Calculated properties

Within HSE06 ΔSCF on r²SCAN+rVV10 geometries, an O atom (in CO2; bonded to C, and to 2 Hf of the surface) of reacted CO2 (turned into CH2NO2 (with NH2 from the slab, on Hf)) on HfO2(001) (monoclinic, aminated, 3.8 bridging NH2 + 3.8 bridging OH per nm²) (θ = 0.95 nm⁻²) (remark: not checked against measurements; the surface is metastable, as it has a lower form; other products may be lower) is found to have an O 1s BE shift (reference: O attached to C in CO2 vapor) of -4.57 eV.
An O vacancy holding one H (charge -1; with two electrons trapped on metals) in amorphous oxide of In and Zn in the atomic ratio 1:5 was studied in r²SCAN (remark: not checked against measurements; a learned potential made the glass; without the cell's charged background, about 0.2 eV higher per unit of positive charge; with the core hole its sign may differ; most sites may ionize in a larger cell; some sites include a lasting rearrangement of the glass; most sites are probably less stable than at charge +1), where its O 1s core-level shift ΔE_B in the initial-state approximation, averaged over all O within 4 Å of the defect and referenced to those atoms without the defect (mean value for 19 sites) equals -0.06 eV, its lowest of 19 per-site averages of the initial-state O 1s XPS binding energy shift for oxygen within 4 Å of the defect, with respect to the same atoms in its absence equals -0.18 eV and its initial-state O 1s binding energy shift (averaged over O atoms within 4 Å of the defect, relative to the same atoms in the defect-free structure, maximum of 19 sites) equals 0.07 eV.
Within r²SCAN, a normal Ga-O bond in the near-interface region of Al2O3 on Al0.25Ga0.75N(0001) (0.1 Å into the amorphous Al2O3 from interface 1, the Ga face, (0001), of Al0.25Ga0.75N against Al2O3, total charge 0, reaction: Ga-O + H2 → Ga-H + H-O) (remark: one path at one site in one model; not checked against measurements) is found to have a relative energy of the initial state (zero: separated neutral site and H2 gas molecule) of 1.75 eV, a relative energy of the transition state (zero: separated neutral site and H2 gas molecule) of 2.76 eV and a final-state energy relative to the isolated neutral site and gas-phase H2 of 2.30 eV.
Within PBEsol on HSE06 geometries, a complex of a Li-for-Al substitution and an O-for-N substitution (LiAl–ON) in w-AlN (charge 0, spin 1/2, about Cs symmetry, nucleus: Al with 4 N at 1.87 to 1.89 Å, 1.89 Å from the atom with the most spin) is found to have a ²⁷Al nuclear quadrupole coupling constant (NQCC) of 3.10 MHz and a net spin within the atom's Voronoi cell of 0.003 electrons.
A kink in a step parallel to the [1-11] direction on the (110) facet of Ta (Im-3m) (from the unreconstructed (17 14 -5) vicinal surface, kink spacing 12.3 Å, terrace width 9.6 Å) was studied in PBEsol (remark: not checked against measurements; not converged with the slab's thickness or the k-mesh; depends on the convention for the step's length, here its perpendicular projection), where its formation energy of one of the two kink types equals 178 meV.
Within HSE06 ΔSCF on r²SCAN+rVV10 geometries, an O atom (in C6H15O3Si; bonded to C and Si; one of 3 alike) of reacted Si(OEt)4 (split into C6H15FO3Si (with F from the slab, with no bond to the surface) and C2H5O (on Si)) on Si(100)-(2×1):F with F–Si–Si–F dimers (θ = 0.85 nm⁻²) (remark: not checked against measurements; other products may be lower) is found to have a ΔBE(O 1s) vs. O bonded to C and Si in TEOS(g) of 0.08 eV.
a single B adatom on a WSe2 monolayer was studied in r²SCAN+rVV10 (remark: this method missed its lab check on barriers; the search for paths was incomplete; a lower site may have been missed; the adatom is metastable, as it's lower once it enters or rearranges the surface; it may sink or react before it hops; a saddle lies slightly off the traced path; a lower route may have been missed), where its ΔE_hop, easy direction equals 1.415 eV.
Within RPBE//r²SCAN+rVV10, the reaction Ni* + 2 Cl* + CH3OH(g) → NiCl(OCH3)(g) + HCl(g) at the added Ni atom (originally bonded to 4 Cl) on NiCl2(10-14) + 1 NiCl2 unit (1.44 nm^2 surface supercell) (remark: r2SCAN+rVV10 missed its lab check on which materials etch; its electronic state is in doubt) is found to have an overall energy of reaction per atom etched of 0.74 eV.
Within rev-vdW-DF2, the reaction (MeCp)* → cyclo[C(CH2)CHCHCHCH]* + H* on Si-terminated HfSi(210) (axes b < c < a) (remark: not checked against measurements) is found to have a reaction energy E_rxn, non-interacting separate adsorbates of 0.27 eV.
2H-MoTe2 (P63/mmc) with 6.25% of the Te atoms replaced by Se (1.6×10²¹ cm⁻³) (bulk layered host at its undoped r2SCAN+rVV10 lattice constants, regularly spaced neutral dopants, without spin-orbit effects) was studied in HSE06 on r²SCAN+rVV10 geometries (remark: not checked against measurements), where its change in VBM energy due to doping, with the host atom cores as reference equals 0.018 eV, its VBM spectral weight equals 98 %, its Se contribution to the valence band maximum equals 2.3 %, its conduction-band shift ΔE_c relative to the undoped crystal, aligned at the host cores equals 0.013 eV, its unfolded weight at the conduction band edge E_c equals 87 % and its selenium character of the conduction band edge equals 1.0 %.
Within HSE06 on r²SCAN geometries, an O atom (bonded to 2 In, 1 Ga and 1 Zn; 3.85 Å from the defect) at an O vacancy with one H 2.4 Å away (charge -1; as H on metal; the missing O was bonded to 2 Ga and 1 Zn; the metals nearest to the vacant site are Zn at 1.4 Å, Ga at 1.4 Å, Ga at 2.0 Å, Zn at 3.4 Å and Zn at 3.7 Å) in amorphous InGaZnO4 (cooled at 3 K/ps) (remark: such values missed their lab check; a learned potential made the glass; it may ionize in a larger cell; metals trap two of the electrons, and in HSE06 such forms are almost never as stable as charge +1) is found to have a ¹⁷O NMR quadrupolar coupling parameter C_Q of 1.93 MHz.
Within r²SCAN+rVV10//rev-vdW-DF2, the reaction SiHF2* → SiF2* + H* on Si/Ti-terminated Ti5Si3(0001) (remark: the same calculation in rev-vdW-DF2 missed its lab check; run without spin, with rev-vdW-DF2's change with spin added; the program warned about an electronic state) is found to have an E_a from the adsorbed reactant of 0.47 eV.
Within HSE06 on r²SCAN geometries, an In atom (with a share of the trapped electrons; neighbours O at 2.11, 2.13, 2.26, 2.42 and 2.47 Å; nearest metal In at 2.79 Å; 2.28 Å from the defect) at an O vacancy holding one H (charge -1; as H on metal; the missing O was bonded to 3 In and 1 Zn; nearest metals In at 1.8 Å, In at 2.1 Å, Zn at 2.2 Å, In at 2.3 Å and Ga at 3.2 Å) in amorphous InGaZnO_x (In/Ga/Zn molar ratio 2/1/1) (remark: such values missed their lab check, which had only other elements; a learned potential made the glass; it may ionize in a larger cell; metals trap two of the electrons, and in HSE06 such forms are almost never as stable as charge +1) is found to have a ¹¹⁵In quadrupole coupling C_Q (eQV_zz/h) of -353 MHz and an electric-field-gradient (EFG) asymmetry η of 0.82.
The reaction Li* + F* + 2 THF(g) → Li vacancy + LiF(THF)2(g) at a top Li atom (originally bonded to 5 F) on LiF (100) (1.18 nm^2 surface supercell) was studied in HSE06-D3(BJ)//r²SCAN+rVV10 (remark: not checked against measurements), where its overall energy of reaction per atom etched equals 2.60 eV.
gaseous Cr(acac)2 (name: bis(acetylacetonato)chromium) was studied in G0W0@ωB97X-D3(BJ)//ωB97X-D3(BJ) (remark: not checked against measurements), where its ionization energy of occupied level 31, counted from the highest, degenerate levels grouped equals 24.5 eV and its ionization energy of occupied level 32, counted from the highest, degenerate levels grouped equals 31.2 eV.
a bilayer of GaSe-type In2SSe (S-In-In-Se from the bottom) in AbbA CaaC stacking (stacking listed bottom to top, anions in uppercase) was studied in optB86b-vdW (remark: not checked against measurements), where its electrostatic potential difference (vacuum above minus vacuum below) equals 395.0 mV, its interlayer C-mode frequency (rigid-layer approximation) equals 13.6 cm-1 and its rigid-layer breathing mode frequency equals 24.6 cm-1.
V on Si's site at the perfect screw dislocation in SiC (F-43m) (Burgers vector 1/2⟨110⟩, line along ⟨110⟩, core structure: glide set, reconstructed with a double period, one defect per 12.3 Å of line) was studied in dielectric-dependent r²SCAN hybrid on r²SCAN geometries (remark: the same calculation in r2SCAN missed its lab check in Si), where its defect–dislocation interaction energy at E_F = E_g/2 above the VBM, attraction counted as positive, charge 0 at the core and +1 in bulk equals 1.18 eV.
Sb on Ga's site in β-Ga2O3 (C2/m) (on the Ga site with 6 O neighbours at a mean 2.00 Å, net spin 1 μB at charge +1 and 0 μB at charge 0) was studied in HISS (remark: one charge is never the lowest (negative U); the host also self-traps holes; such barriers missed their lab check, and real ones can be far lower), where its classical hole capture barrier at charge 0 from the configuration coordinate diagram equals 1.50 eV and its hole capture barrier from Marcus theory (initial charge state 0) equals 1.24 eV.
Within r²SCAN+rVV10, one Se atom on unsupported pristine monolayer WSe2 in the 1H phase (as landed) is found to have a perpendicular distance to the sheet mid-plane of 3.81 Å, a net atomic charge of Se from Bader analysis of -0.27 e, a μ_Se (PAW sphere) of 0.00 Bohr magnetons, a shortest distance from the guest Se to the sheet's Se of 2.24 Å, a displacement of the most displaced sheet atom of 0.10 Å and a total magnetic moment of 0.00 Bohr magnetons.
An N atom (in C4H10N; bonded to 2 C, and to Ti of the surface) of the adsorbed product of the step Ta(NtBu)(NEt2)3 → Ta(NtBu)(NEt2)2* + NEt2* on TiN(100) (clean surface) (θ = 0.86 nm⁻²) was studied in r²SCAN on r²SCAN+rVV10 geometries (remark: the product may have lower forms; the hole is probably overscreened in this small cell), where its Bader atomic charge q(N) in the core-hole final state, hole charge counted equals -1.18 e and its Bader electron gain ΔN of the adsorbate in response to core ionization (overestimates the transferred charge) equals 0.60.
Within PBEsol ΔSCF on r²SCAN+rVV10 geometries, an O atom (in C5H2F6O2; bonded to C, and to Ge of the surface; accepting an H bond from O) of reacted hexafluoroacetylacetone (enol) (turned into C5H3F6O3 (with OH from the slab, on Ge)) on (OH + H)/Ge(100)-(2×1) (one pair per dimer, all OH on one side of the row) (θ = 0.78 nm⁻²) (remark: its lab check passed, but had no case like this; other products may be lower) is found to have a binding energy E_b of the oxygen 1s level with respect to the vacuum level of the surface without adsorbates (calibrated to one measured line) of 536.36 eV.
Within HSE06, a Ca-for-Al substitution (CaAl) in MgAl2O4 spinel (remark: a lower state may be missing; not checked against measurements) is found to have a 0–0 transition energy for electron capture starting from charge state 0 of 6.37 eV, a Franck–Condon shift for electron capture at charge 0 of 1.11 eV, an avg. phonon energy (e⁻ capture at q = 0) of 75 meV, a Huang–Rhys factor S (lower bound, electron capture, q = 0) of 14.7, a classical electron capture barrier for charge state 0 of 6.24 eV and an emission maximum assuming radiative electron capture by a center of charge 0 of 5.26 eV.
a parallel bilayer of H-WTe2 on ZrS2 in AbC BcB stacking (sites lettered from the bottom, anions in capitals, strained to a common lattice) was studied in r²SCAN+rVV10 (remark: not checked against measurements; rough, as the gap is nearly or fully closed), where its energy relative to AbC AbA stacking equals 10.88 meV per unit cell, its vdW gap d_vdW (atomic plane to atomic plane) equals 3.320 Å, its electrostatic potential difference (vacuum above minus vacuum below) equals 440.1 mV, its interlayer C-mode frequency (rigid-layer approximation) equals 13.9 cm-1, its rigid-layer breathing mode frequency equals 31.4 cm-1 and its areal density of electrons transferred from the bottom to the top layer equals -12.92 ×10¹² cm⁻².
Within HSE06, a complex of a F-for-O substitution and a Ti-for-Hf substitution (FO–TiHf) in ordered Hf0.5Zr0.5O2 (Pc) (atomically ordered alloy, global-minimum geometry for each charge state q) (remark: its two charges lie on unlike sites or axes; not checked against measurements) is found to have a (+1/0) charge transition level above the VBM of 3.37 eV, a pressure coefficient of the (+1/0) transition level relative to the valence band maximum of 16 meV/GPa and a pressure coefficient of the (+1/0) transition level relative to the conduction band, as depth below the CBM of -5 meV/GPa.